Simulation summary

Q: What does PBE+D3(BJ) give for zinc-blende AlP?
A: The atomic volume is 20.2 Å3/atom.

Q: What does r2SCAN give for Ti2NbVO8 in Pmmm?
A: The electronic DOS in a window of about ±0.4 eV centered on the Fermi energy is 0.325 states/eV per atom, the spin polarization ratio near the Fermi energy is 64.10 % and the highest spin moment of any atom is 1.139 μ_B.

Task: estimate the HSE06@PBE result for AlYIn2O6 in P3m1 (at 9 GPa).
Answer: calculated direct band gap 3.588 eV

Task: estimate the WC result for CaPbF4 in R-3m.
Answer: calculated direct band gap 4.889 eV

Q: What does rev-vdW-DF2 give for PbZrO3 in P4mm (on the lattice of PbTiO3)?
A: The lowest optical phonon frequency at Γ (imaginary shown as negative) is 67.10 cm-1.

Q: What does PBEsol give for Sc4InAlN6 in Cm (+5.4% shear strain between [100] and [010])?
A: The orientationally averaged effective hole mass (harmonic average) is 0.632 m_0, the strain energy per atom is 11.25 meV/atom and the shear stress is 6.081 GPa.

Q: What does PBEsol give for a nanosheet of RuFeBr6 (+1.6% biaxial strain in its plane) (remark: doubtful)?
A: The mean nearest-neighbour distance is 2.479 Å, the separation of the outermost nuclei along the surface normal is 2.810 Å, the shortest center-to-vertex distance in the Br coordination polyhedron is 2.473 Å and the d_max from Br to its first coordination shell is 2.525 Å.

Task: estimate the r2SCAN result for LaTiPt2 in Fm-3m (remark: not the ground state).
Answer: net magnetic moment μ 0.44 μB/atom

Task: estimate the SevenNet-l3i5 (machine-learned potential) result for Sr2Cu3O4Br2 in I4/mmm (+1% uniaxial strain along [001], other dimensions held).
Answer: strain energy per atom 0.218 meV/atom and tension-positive uniaxial stress 0.364 GPa

Q: What does Stillinger-Weber (force field) give for ordered Cd0.25Zn0.75Se in P-43m (-0.8% biaxial strain in the (001) plane)?
A: The atomic volume is 23.7 Å3/atom.

Task: estimate the PBE result for NbV2In in Ama2.
Answer: electronic DOS in a window of about ±0.2 eV centered on the Fermi energy 1.296 states/eV per atom

Task: estimate the PBE result for KLaO2 in R-3m (+1.2% biaxial strain in the (10-10) plane).
Answer: strain energy per atom 2.204 meV/atom and ⟨σ∥⟩ (tension positive) 1.516 GPa

Q: What does PBEsol give for SrCaCd4Sb4 in P-3m1 (-0.5% biaxial strain in the (0001) plane)?
A: The atomic volume is 28.6 Å3/atom.

Q: What does PBEsol give for Cr5P4I4 in P3m1 (+3% biaxial strain in the (0001) plane)?
A: The out-of-plane strain normal to (0001) is -2.139 %.

Task: estimate the r2SCAN result for Sr2HfSnO6 in Fm-3m.
Answer: crystallographic density Dx 6.924 g cm⁻³, mean nearest-neighbour distance 2.210 Å and lattice parameter along the a axis 8.170 Å

Q: What does MACE-MPA-0 (machine-learned potential) give for CdZnGe2O6 in R3 (remark: without LO-TO splitting)?
A: The highest phonon wavenumber at q = 0 (without LO–TO splitting) is 648 cm-1.